Calculated properties

DFT (r2SCAN) gives the Y<sub>Cu</sub>[0] defect in CaYCu<sub>2</sub>Ge<sub>2</sub> [P-3m1] (cell size N<sub>atoms</sub> = 24) a near-Fermi-level density of states (DOS, window half-width ≈ 0.4 eV) of 0.340 states/eV per atom.
DFT-PBEsol gives the Sn<sub>W</sub> defect in BaW<sub>4</sub>O<sub>12</sub> [Im-3m] (1/8 substitution) a near-Fermi-level density of states (DOS, window half-width ≈ 0.4 eV) of 0.090 states/eV per atom.